Task: estimate the GGA-PBEsol result for germanium at the zirconium position (GeZr) in baddeleyite (ZrO$_{2}$) (electrically neutral).
Answer: separation between germanium and its 4th closest neighboring oxygen atom 1.97 angstrom, bond-stretching force constant k between Ge and its 4th closest O atom 2.9 eV/Å², separation between germanium and its 5th closest neighboring oxygen atom 2.00 angstrom, bond-stretching force constant k between Ge and its 5th closest O atom 2.1 eV/Å², separation between germanium and its 6th closest neighboring oxygen atom 2.13 angstrom and bond-stretching force constant k between Ge and its 6th closest O atom -2.6 eV/Å²

Task: estimate the HSE06 ΔSCF result for a C atom (bonded to 4 Si at 1.87 to 1.89 Å; 4.9 Å from the defect's centre; 3.9 Å into the 4H-SiC from the interface at the Si face (0001) of 4H-SiC) at interstitial H (charge -1; 7.0 Å into the 4H-SiC from the interface at the C face (000-1) of 4H-SiC) in a stack of model 3 of a 4H-SiC slab with SiO$_{2}$-covered polar surfaces (remark: atoms' shifts narrowly missed their lab check; one small model of the interface).
Answer: C 1s binding energy minus its average over interior sites of the 4H-SiC without the defect -0.41 eV

Q: What does LDA on rescaled PBEsol geometries give for the (20$\bar{2}$1) facet of Co in #194 (miscut from (10$\bar{1}$0), no reconstruction, short first interlayer spacing on the terrace, second-lowest-energy step-edge termination (PBEsol), minimum coordination number 6 at Co) (remark: not checked against measurements)?
A: The WF is 4.76 eV.
When Co (phase not stated) is measured, the work function is 5 eV (clean surface in vacuum).

Task: estimate the RPBE ΔSCF on r²SCAN+rVV10 geometries result for a W atom (in C4O4W; bonded to 4 C, and to 2 W of the surface) of the adsorbed product of the step W(CO)5* → W(CO)4* + CO* (earlier: W(CO)6 dissociates at its bond to CO) on clean W(110) (adsorbed at an areal density of 0.88/nm²) (remark: its lab check passed, but had no case like this; the product may have lower forms; less sure for a transition metal in a compound).
Answer: E$_{B}$(W 4f7/2) (E$_{F}$ = 0, calibrated to one experimental line) 31.17 eV and W 4f7/2 binding energy shift relative to the substrate peak -0.22 eV

Q: What does r²SCAN+rVV10 give for the band of the O-H stretch of weakly hydrogen-bonded OH bonded to Si (the lower in wavenumber of 2 such; one mode per cell) at the reacting site after the step Hf-O-H* + AlMe3 → Hf-O-AlMe2* + CH4 (earlier: HfCl4 binds at O-H and loses Cl as HCl, then H2O replaces the grafted group's Cl with OH, releasing HCl (three times)) on α-cristobalite SiO$_{2}$(101) slab bearing 4.9 single silanols (≡Si-OH) per square nanometer of surface (simulation cell of 1.6 nm²) (remark: not checked against measurements; the product may have lower forms)?
A: The IR intensity per cell from the dynamic dipole normal to the surface is 150 km/mol.

Q: What does r²SCAN give for rhodium diffusion via vacancies in ZrB$_{2}$ in #191 (substitutional on the Zr site, paired with V_Zr) (remark: not checked against measurements; activation energies built on it missed their lab check)?
A: The activation energy for migration within the (001) plane is 4.54 eV and the maximum saddle-point energy of the dopant-moving jumps, with the lowest dopant–vacancy pair as zero is 2.33 eV.

Q: What does r²SCAN give for a complex of a carbon antisite on the silicon site and magnesium at the silicon position (CSi–MgSi) in 4H-SiC (4H polytype, charge +1, Cs symmetry, local vibrational mode: the 3rd highest of 4, mostly of atoms other than the defect's C, in a phonon gap) (remark: its lab check passed, but had no case like this; the ground state's spin is unsure)?
A: The mode frequency (harmonic) is 679 cm⁻¹ and the harmonic vibrational wavenumber after ¹²C → ¹³C isotopic substitution of the defect's C is 678 cm⁻¹.

Task: estimate the r²SCAN result for Ni on Si's site near the interface of pseudomorphic Si0.75Ge0.25 on Si(001) (1.9 Å on the Si side of interface 1, site bonded to 4 Si atoms) (remark: one site in one model).
Answer: U_eff = E(q+1) + E(q−1) − 2E(q) at q = +1 0.13 eV, U_eff = E(q+1) + E(q−1) − 2E(q) at q = 0 0.42 eV and U_eff = E(q+1) + E(q−1) − 2E(q) at q = -1 0.35 eV

Task: estimate the rev-vdW-DF2 with spin-orbit coupling result for 4 layers of GaSe stacked AbbA BccB CbbC BaaB (anion sites in capitals) (stacking written from the bottom layer up, anion sites capitalized) (remark: not checked against measurements).
Answer: layer-projected weight of the conduction band minimum (CBM) on layer 1 from the bottom 23 %, layer-projected weight of the conduction band minimum (CBM) on layer 2 from the bottom 30 %, layer-projected weight of the conduction band minimum (CBM) on layer 3 from the bottom 28 % and layer-projected weight of the conduction band minimum (CBM) on layer 4 from the bottom 20 %

Task: estimate the r²SCAN+rVV10 result for polar orthorhombic ZrO$_{2}$ (No. 29) with 3.12% of the anions replaced by N and 1.56% of the O sites vacant to balance charge ((111) film, 0% biaxial strain, Zr$_{32}$O$_{61}$N$_{2}$ supercell, uniform switching with polar and spacer layers exchanging roles).
Answer: mean displacement of the anion sublattice relative to the cation sublattice 0.548 angstrom and average dynamical charge per anion along the switching path -2.00 e

Task: estimate the PBEsol on HSE06 geometries result for a complex of a substitutional beryllium dopant and a substitutional oxygen dopant (BeC–OC) in cubic diamond (C) (charge -1, spin 1/2, about Cs symmetry, nucleus: C with 4 C at 1.54 to 1.55 Å, 2.52 Å from the atom with the most spin, mean of 2 alike).
Answer: A$_{iso}$(¹³C) 11.3 MHz, anisotropic ¹³C HFC A$_{aniso}$ (A∥ = A$_{iso}$ + 2A_aniso) 1.29 MHz and Voronoi spin population of the atom 0.010 electrons

Q: What does r²SCAN+rVV10//rev-vdW-DF2 give for Co(CH2CHCH2)(CO)3 adsorbed on Co/Si-terminated CoSi(100) precovered with 6.4 Cl per nm² (1.56 nm² cell) (remark: the same calculation in rev-vdW-DF2 missed its lab check on clean surfaces; the surface itself rearranges; the energy of spin polarization is rev-vdW-DF2's; the layer rearranges into a higher form than its reference, and a lower one may exist; the slab's lower magnetic state isn't used)?
A: The adsorption energy E$_{ads}$ (negative = bound) is -0.88 eV.

Task: estimate the PBEsol ΔSCF on r²SCAN+rVV10 geometries result for a C atom (in C3H9Si; bonded to 3 H and Si; one of 3 alike) of the adsorbed product of the step SiMe3(NMe2) → SiMe3* + NMe2* on clean InAs(110) (adsorbed at an areal density of 0.64/nm²) (remark: not checked against measurements; the product may have lower forms).
Answer: XPS chemical shift of C 1s with respect to C bonded to 3 H and one Si in gaseous (dimethylamino)trimethylsilane -0.96 eV

Q: What does r²SCAN with semicore states give for an O atom (bonded to 1 Ga and 2 Zn at 1.80 to 1.92 Å) in a-Ga-Zn-O (cation ratio Ga:Zn = 1:2) (pristine, quenched model 3) (remark: such values missed their lab check; a learned potential made the glass)?
A: The C_Q(¹⁷O) is 4.68 MHz.

Task: estimate the GGA-PBEsol result for Ga/1T-SnS$_{2}$ monolayer (single adatom) (remark: the same calculation in r2SCAN+rVV10 missed its lab check on metal adatoms).
Answer: adsorption energy relative to the free atom (negative = bound) -2.661 eV

Task: estimate the LAK on r²SCAN geometries result for substitutionally Ge-doped MgZnO$_{2}$ (Pmc21), Ge_Mg on 3.12% of the Mg sites, 6.6×10²⁰ cm⁻³ (non-SOC calculation, ordered alloy host at its undoped r2SCAN lattice constants, periodic neutral impurity array) (remark: not checked against measurements).
Answer: shift of the lowest VBM sublevel (doped − undoped) -0.188 eV, spectral weight of the lowest sublevel of the split valence band edge 14 %, dopant-induced energy shift of the second-lowest-lying state split from the valence-band edge 0.006 eV, spectral weight of the second-lowest VBM-derived level 68 %, shift upon doping of the third-lowest split VB-edge level 0.285 eV and spectral weight of level 3 (third-lowest in energy) of the split valence band edge 9 %